r2SCAN+rVV10 run on Al2Ga2TiO8 in C2/m finished: energy of mixing from Ga4TiO8 and Al4TiO8 in the C2/m structure = 7.159 meV/atom